When the tungsten-vacancy pair (W(In)–V(Ga)) in InGaZnO4 (P2/m, #10) (cation-ordered model, 6-fold O-coordinated In site, mean neighbour distance 2.19 Å, spin moment 0 μB at charge 0 and 1 μB at charge -1, higher-energy local minimum at charge 0) is calculated with DD-r2SCAN (remark: the same atoms are lower as another defect; such barriers missed their lab check, and real ones can be far lower), the classical capture barrier from the configuration-coordinate curves (electron capture at charge 0) is 0.04 eV, the Marcus capture barrier (electron capture at charge 0) is 0.03 eV, the classical capture barrier from the configuration-coordinate curves (hole capture at charge -1) is 1.61 eV and the Marcus capture barrier (hole capture at charge -1) is 0.92 eV.
When the reaction H2 → H* + H* (dissociative adsorption) on adsorbate-free InAs(110) (1.57 nm² surface cell) is calculated with transition-state theory on RPBE//r2SCAN+rVV10 (remark: r2SCAN+rVV10 missed its lab check on barriers), the log10 of the rate of crossing the barrier in s⁻¹ (from the gas at 1 Torr, per free site, 100 °C) is -17.0, the log10 of the rate of crossing the barrier in s⁻¹ (from the gas at 1 Torr, per free site, 200 °C) is -12.5, the log10 of the rate of crossing the barrier in s⁻¹ (from the gas at 1 Torr, per free site, 300 °C) is -9.6 and the log10 of the rate of crossing the barrier in s⁻¹ (from the gas at 1 Torr, per free site, 400 °C) is -7.6.
We ran one-shot HSE06 on r2SCAN+rVV10 orbitals and geometries on a free-standing (100) film of 3 cation layers cut from polar orthorhombic (Pca21) ZrO2 (polar axis c, bare) (remark: not checked against measurements; it may have no barrier to the lower form; only metastable; the k-mesh can miss a band edge) and found that its electron affinity (from the bulk band edge, face with the higher vacuum level) is 3.00 eV and its electron affinity (from the bulk band edge, face with the lower vacuum level) is 2.76 eV.
When an O atom (neighbours Ga at 1.85 Å (which has 4 O), Ga at 2.08 Å (5 O), In at 2.12 Å (5 O); 2.16 Å from the defect) at an O vacancy (charge +2; the missing O was bonded to 1 In and 3 Ga; nearest metals In at 2.0 Å, Ga at 2.3 Å, Ga at 2.3 Å, Ga at 2.6 Å and Ga at 3.4 Å) in amorphous In-Ga-Zn oxide (In:Ga:Zn = 1:2:1) is calculated with LAK with a full core hole on r2SCAN geometries (remark: such values missed their lab check; a learned potential made the glass; includes a lasting rearrangement of the glass), the shift of the onset of the O K-edge absorption (relative to the same atom without the defect) is -0.81 eV and the shift of the centroid of the O K-edge absorption (relative to the same atom without the defect) is -0.38 eV.
We ran rev-vdW-DF2//r2SCAN+rVV10 on the reaction O-Zr(NMe2)3* + NH2 → O-Zr(NMe2)2(NMeCH2)* + NH3 (hydrogen abstraction by a radical; following O-H* + Zr(NMe2)4 → O-Zr(NMe2)3* + HNMe2; the grafted Zr is bonded to one O and one OH of the surface) on hydroxylated α-cristobalite SiO2(101) with 4.9 single silanols per nm² (1.63 nm² surface cell) (remark: not checked against measurements; the starting surface has a lower form) and found that its adsorption energy before reaction (negative if bound) is -0.22 eV, its reaction energy (from the separated reactants to the separated products) is -1.14 eV, its reaction energy (from the separated reactants to the adsorbed products, before desorption) is -1.26 eV and its desorption energy of the gaseous product is 0.13 eV.
We ran ωB97M-V/SMD//B3LYP-D4 on the aqueous cleavage of the Si-O bond of Si-OH at a bridgehead of the cage Si(OSiH2O)3SiH (a cluster model of SiO2) by water (extra explicit H2O: 3, medium: pure water, mechanism: associative) (remark: this method missed its lab check) and found that its Gibbs energy of the reactant complex relative to the separated reactants (25 °C) is 17.5 kJ/mol, its Gibbs energy of the first intermediate relative to the separated reactants (adduct, 25 °C) is 49.9 kJ/mol, its Gibbs energy of the second intermediate relative to the separated reactants (adduct, 25 °C) is 85.9 kJ/mol, its Gibbs energy of the third intermediate relative to the separated reactants (adduct, 25 °C) is 47.2 kJ/mol, its Gibbs energy of the fourth transition state relative to the separated reactants (Si-O breaks, 25 °C) is 48.6 kJ/mol and its Gibbs energy of the product complex relative to the separated reactants (25 °C) is 17.7 kJ/mol.
When the reaction of [Hf(OH)4(H2O)2] with C6H13NO4 in water to give [Hf(C6H10NO4)(OH)(H2O)2] and 3 H2O (ligand, in any protonation state: bicinate) is calculated with ωB97M-V/SMD//B3LYP-D4 with 12 explicit outer waters (remark: not checked against measurements, and ωB97M-V/SMD's mean absolute error on binding constants is 2.5 log units), the log10 of the equilibrium constant at 25 °C is 7.9 and the standard Gibbs energy of reaction at 25 °C is -45.2 kJ/mol.
When the magnesium-phosphorus pair (Mg(Si)–P(C)) in 4H-SiC (P63mc, #186) (4H polytype, charge +2, spin 3/2, on the quasi-cubic site of C and the quasi-cubic site of Si, about C3v symmetry, nucleus: C with 3 Si at 1.85 to 1.89 Å and 1 Mg at 2.09 Å, with the most spin, mean of 3 alike) is calculated with PBEsol on HSE06 geometries, the isotropic ¹³C hyperfine coupling a is 10.2 MHz, the axial ¹³C hyperfine coupling b (A∥ = a + 2b) is 11.5 MHz and the net spin on the atom (in its Voronoi cell) is 0.394 electrons.
When O at an interstitial site in amorphous In-Zn oxide (In:Zn = 1:3 at. ratio) (charge 0, as a peroxide ion, with O bonded to Zn at 1.98 Å, Zn at 2.00 Å, and O bonded to Zn at 1.99 Å, In at 2.14 Å) is calculated with r²SCAN (remark: a learned potential made the glass), the O-O bond length is 1.496 Å, the highest harmonic wavenumber of the defect's atoms, with the host held is 862 cm-1 and the mean Bader charge of that O is -0.71 e.
When bismuth replacing titanium (Bi(Ti)) in tetragonal BaTiO3 (P4mm, #99) is calculated with HSE06 (remark: the perfect host is probably unstable at 0 K; spin-orbit coupling matters here, and is left out; the host's gap is unsure; this method missed its lab check), the transition level above valence band (+1/-1) is 1.83 eV and the transition level below conduction band (+1/-1) is 1.52 eV.
We ran rev-vdW-DF2 on an ordered monolayer of the thiol C11H25NS (R-SH → RS* + ½ H2, R = 11-aminoundecyl) on bare Al(111) (4.84 molecules per nm², 1 per cell) and found that its number of gauche bonds in the tails is 0 per cell, its mean number of bonds to the surface is 2 per molecule and its mean bond length from the molecule's S to the surface's Al is 2.45 Å.
We ran PBE0-D3(BJ)//ωB97X-D3(BJ) on an intermediate of the gas-phase ligand exchange RhCl3 + Ga(CH3)3 → Rh(CH3)Cl2 + Ga(CH3)2Cl (singlet, with both the old and the new bonds) (remark: not checked against measurements; a ground state's spin is unsure) and found that its enthalpy at 298 K relative to the separated reactants is -134.9 kJ/mol.
We ran ωB97X-D3(BJ) on the gas-phase abstraction Nb(CH3)3Cl2 + CH3 → Nb(CH3)3Cl + CH3Cl and found that its Nb-Cl distance (reacting bond in the first reactant) is 2.32 Å, its Nb-Cl Mayer bond order (reacting bond in the first reactant) is 1.15 and its Hirshfeld charge on the Nb in the first reactant is 0.79 e.
When the magnesium-vacancy pair (Mg(Al)–V(Al)) in rhombohedral LaAlO3 (most stable geometry for each charge state) is calculated with DD-r2SCAN (remark: the pair may not be bound; not checked against measurements), the transition level above valence band (-2/-4) is 1.89 eV.
When H at an interstitial site in amorphous In-W-Zn oxide (In:W:Zn = 3:1:2 at. ratio) (Fermi energy at EC, chemical potential set by ½H2) is calculated with HISS (remark: a learned potential made the glass; not checked against measurements; single trapped electrons weren't searched, and may be lower in hybrids), the standard deviation over sites of the formation energy (charge +1) is 0.19 eV, the standard deviation over sites of the formation energy (charge -1) is 0.53 eV and the standard deviation over sites of the formation energy (charge -1, counting only the hydride at -1) is 0.47 eV.
We ran DD-r2SCAN on the aluminum-magnesium pair (Al(C)–Mg(C)) in C (Fd-3m, #227) (most stable geometry for each charge state) and found that its relaxation volume (charge 0) is 16.3 Å³, its slope of the formation energy with tensile biaxial strain in the (001) plane (charge 0, minimum over orientations) is -894 meV/%, its slope of the formation energy with tensile biaxial strain in the (001) plane (charge 0, maximum over orientations) is -829 meV/%, its slope of the formation energy with tensile strain under uniaxial stress along [110] (charge 0, minimum over orientations) is -610 meV/% and its slope of the formation energy with tensile strain under uniaxial stress along [110] (charge 0, maximum over orientations) is -274 meV/%.
When Si lattice sites left vacant at random in TiSi (Pnma, #62) (defect site fraction 12.0/100 overall, 24% on Si sites, spin-polarized with FM initial guess) is calculated with PBEsol (remark: the lattice partly rebuilt itself on relaxing; a cell changed shape, which a film might not allow; not fully relaxed; relaxed without spin), the density of states at the Fermi level is 0.85 states/(eV atom).
When gaseous GeCl3Br (name: bromotrichlorogermane) is calculated with binary-encounter-Bethe (BEB) theory on G0W0 levels//ωB97X-D3(BJ) (remark: not checked against measurements), the total electron-impact ionization cross section at 12 eV is 0.0995 Å², the total electron-impact ionization cross section at 15 eV is 2.17 Å², the total electron-impact ionization cross section at 20 eV is 6.50 Å², the total electron-impact ionization cross section at 30 eV is 12.1 Å², the total electron-impact ionization cross section at 50 eV is 16.2 Å² and the total electron-impact ionization cross section at 70 eV is 16.8 Å².
We ran HISS + one-dimensional multiphonon theory with HSE06 coupling on Sn on Hf's site next to interstitial Li in monoclinic HfO2 (P21/c) (net spin 1 μB at charge 0 and 0 μB at charge -1, in a metastable form at charge 0) (remark: one charge is never the lowest (negative U); such values missed their lab check badly, and real capture can be far faster) and found that its direct multiphonon capture cross-section at 300 K (electron capture at charge 0) is 3e-15 cm².
When H at an interstitial site in amorphous In-W oxide (In:W = 5:1 at. ratio) (simulation cell of 165 atoms, sample ID 1, Fermi level at the conduction band bottom, energies vs. ½H2) is calculated with HSE06 (remark: a learned potential made the glass; not checked against measurements; includes a lasting rearrangement of the glass), the formation energy at the most stable site (charge -1, as a hydroxyl beside two trapped electrons) is -0.56 eV.
When the aluminum-nitrogen pair (Al(Si)–N(O)) in zircon-type HfSiO4 (most stable geometry for each charge state) is calculated with DD-r2SCAN (remark: the supercell may bias an open shell's anisotropy; not checked against measurements), the lowest principal value of the elastic dipole (positive if it expands the crystal) (charge +3, Fermi level at the valence band top) is 1.1 eV, the middle principal value of the elastic dipole (positive if it expands the crystal) (charge +3, Fermi level at the valence band top) is 11.2 eV and the highest principal value of the elastic dipole (positive if it expands the crystal) (charge +3, Fermi level at the valence band top) is 22.1 eV.
We ran harmonic transition-state theory on RPBE//rev-vdW-DF2 on the reaction Mo(PhEt)* → Mo* + PhEt* on Mo(110) (PhEt: ethylbenzene) (remark: an adsorbate's ring lies on the surface, and has nearly left its metal) and found that its log10 of the forward rate constant in s⁻¹ (200 °C) is 8.0, its log10 of the forward rate constant in s⁻¹ (300 °C) is 8.8 and its log10 of the forward rate constant in s⁻¹ (400 °C) is 9.5.
We ran PBE0-D3(BJ)//ωB97X-D3(BJ) on the gas-phase reaction SiBr2(OH)2 + H2O → SiBr(OH)3 + HBr and found that its reaction enthalpy at 298 K is -21.0 kJ/mol.
We ran harmonic transition-state theory on optB88-vdW//rev-vdW-DF2 on the reaction Mo(PF3)6* → Mo(PF3)5* + PF3* on Si-terminated tetragonal MoSi2(112) precovered with 1.8 PF3 per nm² (surface cell area 1.65 nm²) (remark: the same calculation in rev-vdW-DF2 missed its lab check on clean surfaces' barriers; the layer rearranges into a lower form than its reference; counts from the reactant's rearranged layer; may be too fast, as any rise to the separated fragments isn't counted) and found that its log10 of the forward rate constant in s⁻¹ (200 °C) is 1.3, its log10 of the forward rate constant in s⁻¹ (300 °C) is 3.3 and its log10 of the forward rate constant in s⁻¹ (400 °C) is 4.8.
We ran r²SCAN on Al substituting for Co at the coincidence interface of Si-terminated CoSi2(111) with Si-terminated 3C-SiC(111) (substituting on the most compressed Co site, one solute atom per 1.10 nm², matched at 9:13 surface cells, rotated by 13.9°, SiC strained by 1.5% and 1.5%) (remark: not checked against measurements; an idealized interface, with no sites tried inside the SiC) and found that its segregation energy from a substitutional site in bulk CoSi2 (negative if bound) is -0.03 eV.
We ran r2SCAN with HSE06 band edges on iridium replacing strontium (Ir(Sr)) in ferroelectric SrBi2Ta2O9 (remark: spin-orbit coupling matters here, and is left out; less sure for a partly filled d or f shell; the host's gap is unsure) and found that its transition level above valence band (+3/+2) is 1.10 eV, its transition level below conduction band (+3/+2) is 2.67 eV, its transition level above valence band (+2/+1) is 1.63 eV, its transition level below conduction band (+2/+1) is 2.13 eV, its transition level above valence band (+1/-1) is 2.57 eV and its transition level below conduction band (+1/-1) is 1.19 eV.
When a free-standing (-111) film of 6 cation layers cut from monoclinic (P21/c) ZrO2 (with 2 H2O taken up on each face, doped with 2 La for Zr and 1 O vacancy per 44 Å² cell, dopants in the outermost cation layer) is calculated with PBEsol on r2SCAN+rVV10 geometries (remark: not checked against measurements; includes a lasting rearrangement of the host), the solution energy (taking up hexagonal La2O3 and giving off monoclinic ZrO2) is -0.255 eV per La.
We ran LAK on r2SCAN geometries on an O atom (bonded to 1 In and 3 Ga; to 1 In and 2 Ga without the defect; 3.99 Å from the defect) at an O vacancy (charge +2; the missing O was bonded to 1 In and 2 Ga; nearest metals Ga at 2.1 Å, Ga at 2.2 Å, In at 2.9 Å, In at 3.3 Å and Ga at 3.4 Å) in amorphous In-Ga oxide (In:Ga = 1:2) (remark: such values missed their lab check; a learned potential made the glass; the sign means little, as η is near 1) and found that its quadrupole coupling C_Q of ¹⁷O is -3.87 MHz.
When the metathesis reaction TiH2I2 + BH3 → TiH3I + BH2I in the gas phase is calculated with ωB97M-V//ωB97X-D3(BJ) (remark: not checked against measurements), the reaction enthalpy at 298 K is 114.8 kJ/mol, the Gibbs energy of reaction at 100 °C and 1 bar is 110.1 kJ/mol, the Gibbs energy of reaction at 200 °C and 1 bar is 108.5 kJ/mol, the Gibbs energy of reaction at 300 °C and 1 bar is 106.7 kJ/mol and the Gibbs energy of reaction at 400 °C and 1 bar is 104.8 kJ/mol.
We ran r2SCAN ΔSCF on r2SCAN+rVV10 geometries on a surface Ga atom (bonded to 3 As, and to O of the adsorbate; 0.4 Å below the adsorbate-free surface's top heavy atom; one of 2 alike) beside intact adsorbed O3 on bare GaAs(110) (coverage 0.74 per nm²) (remark: its lab check passed, but had no case like this; at best metastable, as a reacted form is lower; a bond of the surface opens) and found that its core-level Ga 2p3/2 binding-energy shift (relative to the substrate's own line) is 0.27 eV, its initial-state part of the Ga 2p3/2 shift (relative to the substrate's own line) is -0.11 eV and its final-state (screening) part of the Ga 2p3/2 shift (relative to the substrate's own line) is 0.38 eV.
When a substrate-free Hf0.5Zr0.5O2 film with a thickness of 4 cation layers, cut parallel to the (010) plane of the polar Pca21 crystal (polarization along the c axis, alternating Hf/Zr layers, coverage of 2 H2O per 27 Å² on each surface) is calculated with one-shot HSE06 on r2SCAN+rVV10 orbitals and geometries (remark: not checked against measurements; sensitive to the arrangement of H; the k-mesh can miss a band edge), the electron affinity (from the bulk band edge, mean of both faces) is 2.18 eV.
When O/H:Ge(100)-(2×1) (one H on every dimer atom, 3.1 O nm⁻²) (1.28 nm² surface cell) is calculated with HSE06//r2SCAN+rVV10 (remark: a rebuilt layer, which a real surface needn't reach; r2SCAN+rVV10 missed its lab check on level shifts), the shift of the vacuum level from the unmodified surface (against the potential deep in the slab) is 0.25 eV.